Formula, Case, Method, Remark, Fraction of the bulk out-of-plane polarization retained at the center of the film [%]
a shorted capacitor of polar (Pca21) HfO2 (001) between Mo(110) electrodes, "8 cation planes thick, bcc Mo strained to fit the film, abrupt single-domain model, polarization counted from cubic fluorite, with 1/2 O removed and 1/2 N added for each outermost cation at its top interface, polarized toward the top interface", r²SCAN+rVV10, not checked against measurements, 95
short-circuited Ru(0001)/ZrO2(111)/Ru(0001) capacitor with a polar Pca2_1 film, "6 cation planes thick, hcp Ru strained to fit the film, abrupt single-domain model, polarization counted from cubic fluorite, with 1/2 H added for each outermost cation at its top interface, polarized away from the top interface", r²SCAN+rVV10, not checked against measurements, 109
shorted thin-film capacitor of wurtzite-structured ZnO(0001) with N-terminated TiN(111) as top and bottom electrodes, "8 cation planes across the film, misfit taken up by straining the rock-salt TiN, single-domain configuration", r²SCAN+rVV10, not checked against measurements; an electrode reconstructed; an interface reacted, 99
Pt(111)/Pca2_1-Hf0.5Zr0.5O2(111)/Pt(111) junction in short circuit, "8-cation-layer film, cation-ordered, fcc Pt electrodes strained to the film's lattice, monodomain, sharp interfaces, polarization referenced to the cubic fluorite phase", r²SCAN+rVV10, not checked against measurements; an electrode reconstructed, 100
shorted thin-film capacitor of wurtzite-structured Al0.67Sc0.33N(0001) with Ti-terminated TiN(111) as top and bottom electrodes, "8 cation planes thick, ordered alloy with zigzag chains of the rarer cation, rock-salt TiN strained to fit the film, abrupt single-domain model, with Al in place of all the outermost cations at its top interface, polarized toward the top interface", r²SCAN+rVV10, not checked against measurements; the electrode is strained by up to 5.6%, 105
(001)-oriented polar orthorhombic Hf0.5Zr0.5O2 (space group Pca2_1) between short-circuited tantalum-terminated TaN(111) electrodes, "tFE = 10 cation layers, ordered cations, B1-TaN strained to the FE lattice, abrupt monodomain model, P vs. cubic fluorite", r²SCAN+rVV10, not checked against measurements; an electrode reconstructed, 110
shorted capacitor of wurtzite Al0.67Sc0.33N (0001) between a platinum (111) bottom electrode and a palladium (111) top electrode, "8 cation planes thick, ordered alloy with zigzag chains of the rarer cation, fcc Pt and fcc Pd strained to fit the film, abrupt single-domain model, polarized away from the top interface", r²SCAN+rVV10, not checked against measurements, 100